Computed values

With PBEsol ΔSCF on r²SCAN+rVV10 geometries, we obtain for a surface Ga atom (bonded to H and 3 N; 0.1 Å above the adsorbate-free surface's top heavy atom; one of 2 alike) beside reacted trisilylamine (split into H7NSi3 (on N) and 2 × H (on Ga)) on bare GaN(10-10) (coverage 1.01 per nm²) (remark: its lab check passed, but had no case like this; its calibration, in a metal, may not carry over; other products may be lower) a core-level Ga 2p3/2 binding energy (from the vacuum level of the adsorbate-free surface, calibrated to one measured line) of 1121.83 eV. Calculations on the reaction NiCp(NO)* → Ni(cyclo[CCHCHCHCH])(NO)* + H* on Ni-terminated δ-Ni2Si(100) (axes b < a < c) precovered with 5.7 CH3 per nm² (A = 1.05 nm²) with RPBE//rev-vdW-DF2 (remark: the layer rearranges into a higher form than its reference, and a lower one may exist; the reactant is unbound in this method, so this means little) yield an activation barrier from the adsorbed reactant of 1.15 eV. Calculations on a C atom (bonded to H and 2 C, and to Si of the surface) of intact adsorbed MgCp2 on SiO₂ (amorphous, dried, strained and exposed Si, free OH: 1.4/nm²) (coverage 0.69 × 10¹⁴ cm⁻²) with r²SCAN ΔSCF on r²SCAN+rVV10 geometries (remark: its lab check passed, but had no case like this; one small patch, and a learned potential made the glass; the surface is metastable, as it has a lower form; partly dissociated, with a bond stretched by over 18%; at best metastable, as a reacted form is lower) yield a core-level C 1s binding energy (from the vacuum level of the adsorbate-free surface, calibrated to one measured line) of 290.70 eV. Calculations on interstitial lithium at the 30° Shockley partial with an phosphorus core in GaP in F4̄3m, cubic (Burgers vector 1/6⟨112⟩, line along ⟨110⟩, glide plane (111), core structure: glide set, with its core atoms paired along the line, one defect per 15.4 Å of line) with dielectric-dependent r²SCAN hybrid on r²SCAN geometries (remark: the same calculation in r2SCAN missed its lab check in Si; includes the potential of a charged line, which depends on the cell) yield a binding energy to the dislocation (positive if they attract, Fermi level at mid-gap, charge -1 at the core and +1 in the bulk) of 0.92 eV. Calculations on a free-standing 0.42 nm diameter [110] nanowire of TaN in Fm-3m (4 atoms per repeat, as Ta2N2) with DFT-r2SCAN yield a share of the bulk's bonds lost in the ideal cut (bonds of up to 2.64 Å) of 50 % and a share of undercoordinated atoms in the ideal cut of 100 %. Calculations on manganese substituted for nickel at the (111) twin boundary in MnP-structured NiSi (solute coverage of 2.63 nm⁻²) with LDA + Landauer transport (remark: the same calculation in r2SCAN missed its lab check on pure metals' clean boundaries; what a magnetic solute adds depends strongly on the functional; may not be converged) yield a specific resistance of one spin channel alone (spin up) of 3.11 fΩ m² and a specific resistance of one spin channel alone (spin down) of 3.86 fΩ m². With LC-ωPBE-D3(BJ)/SMD//B3LYP-D4, we obtain for the breaking of the In-N bond in a cluster model of InN, InCl₂(H₂O)-NHIn(OH)₂(H₂O), on reaction with HCl in the aqueous phase (3 additional explicit water molecules, 1 M preassociated etchant, incoming ligand binds to the metal first) (remark: this method missed its lab check; the change with temperature is unreliable; the metal has fewer neighbors than in many solids, so may react far more easily than its film; the metal may hold too few waters; ωB97M-V's barriers on metals are below measured ones; forms with a further bridge, which can be much lower, were left out) a log10 of the Eyring rate per bond in s⁻¹ (80 °C, 1 mol/L of preassociated etchant) of 2.8. With DFT-PBEsol, we obtain for the band of the rock of CH3 bonded to Si (mixed with the antisymmetric Si-C stretch of CH3 bonded to Si; the 2nd highest in wavenumber of 3 such; 2 modes per cell) at the reacting site after the step O-H* + SiMe3(NMe2) → O-SiMe3* + HNMe2 on fully OH-covered Si-face 4H-SiC(0001) surface (one OH on each surface Si) (simulation cell of 1.0 nm²) (remark: not checked against measurements; an idealized termination; the product may have lower forms; rough, from few k-points) an infrared intensity (per cell, summed over both in-plane directions) of 97 km/mol. With rev-vdW-DF2, we obtain for the band of the Si-N stretch of NH2 bonded to Si (the lower in wavenumber of 2 such; 2 modes per cell) at the reacting site after the step N-H* + SiMe3(NMe2) → N-SiMe3* + HNMe2 on a-Si₃N₄ surface (4.3 NH₂ nm⁻², 4.3 NH nm⁻²) (simulation cell of 1.2 nm²) (remark: such values missed their lab check in r2SCAN+rVV10; one small patch, and a learned potential made the glass; the product may have lower forms) a harmonic wavenumber (intensity-weighted mean) of 783 cm-1. With LAK on r²SCAN geometries, we obtain for an O atom (bonded to 3 Ga; 3.39 Å from the defect) at interstitial H (charge +1; as a hydroxyl; nearest metals Ga at 2.3 Å, Ga at 2.4 Å, Ga at 2.5 Å, Ga at 2.6 Å and Ga at 3.4 Å) in amorphous gallium zinc oxide with an atomic Ga:Zn ratio of 5:1 (remark: such values missed their lab check; a learned potential made the glass; includes a lasting rearrangement of the glass) a quadrupole coupling C_Q of ¹⁷O of 5.40 MHz. With r²SCAN+rVV10, we obtain for the band of the C-C stretch of CH3 bonded to C (the highest in wavenumber of 3 such; 3 modes per cell) at the reacting site after the step Si-H* + Hf(NEt2)4 → Si-Hf(NEt2)3* + HNEt2 on H–Si(100)(2×1) with one Si–H bond per dimer atom (simulation cell of 1.2 nm²) (remark: not checked against measurements; the product may have lower forms) an infrared intensity (per cell, field normal to the surface) of 1.2 km/mol. With r²SCAN on HSE06 geometries, we obtain for the (P_Si–N_O) defect complex in HfSiO₄ in I4₁/amd, tetragonal (charge -1, spin 1/2, about C1 symmetry, nucleus: O with 1 Si at 1.61 Å and 2 Hf at 2.18 to 2.19 Å, 2.19 Å from the atom with the most spin, the higher in isotropic coupling's size of 2 such) (remark: this charge is never the stable one) a net spin on the atom (in its Voronoi cell) of 0.035 electrons. Calculations on a surface Ti atom (bonded to H and 5 N; 0.1 Å above the adsorbate-free surface's top heavy atom) beside the adsorbed product of the step SiH4 → SiH3* + H* on clean (100) surface of TiN (coverage 0.86 × 10¹⁴ cm⁻²) with r²SCAN ΔSCF on r²SCAN+rVV10 geometries (remark: its lab check passed, but had no case like this; the program warned about the relaxation's electronic state; its calibration, in a metal, may not carry over; the product may have lower forms) yield a core-level Ti 2p3/2 binding energy (from the Fermi level, calibrated to one measured line) of 455.01 eV. With harmonic transition-state theory on optB88-vdW//rev-vdW-DF2, we obtain for the reaction Zr(cyclo[C(CH2)CHCHCHCH])* → Zr* + cyclo[C(CH2)CHCHCHCH]* on Si-terminated ZrSi2(021) (axes c < a < b) (remark: the same calculation in rev-vdW-DF2 missed its lab check on barriers; a much lower path may exist) a log10 of the forward rate constant in s⁻¹ (200 °C) of -11.9, a log10 of the forward rate constant in s⁻¹ (300 °C) of -7.5, a log10 of the forward rate constant in s⁻¹ (400 °C) of -4.4 and a log10 of the backward rate constant in s⁻¹ (300 °C, per site at unit coverages) of 5.6. Calculations on an ordered monolayer of the carboxylic acid C13H23F3O2 (R-COOH → RCOO* + ½ H2, R = 12,12,12-trifluorododecyl) on bare Cu(100) with optB88-vdW on rev-vdW-DF2 geometries (remark: not checked against measurements; a small difference, which magnifies errors) yield a reaction energy per added molecule (on going from 3.16 to 3.94 per nm², negative if favourable) of -2.7 eV and a reaction energy per added molecule (on going from 3.94 to 4.51 per nm², negative if favourable) of -2.1 eV. Calculations on one H2O molecule in non-crystalline ZrSiO₄ with PBE0-D3(BJ) on r²SCAN+rVV10 geometries (remark: not checked against measurements; a learned potential made the glass; for the intact gas, which may also react with the glass) yield a solution energy at the lowest site (from the free gas, negative if bound, median over 5 cells) of -1.24 eV.